Computed values

Li3PS4 (Pmn21), I substituting for S (site 2 of 3), 1 in 16; MACE-MPA-0 (machine-learned potential); substitution energy: 0.90 eV
Ti4C2GeSn (P-6m2), Zn substituting for Sn, 1 in 4; GGA-PBEsol; substitution energy: 0.16 eV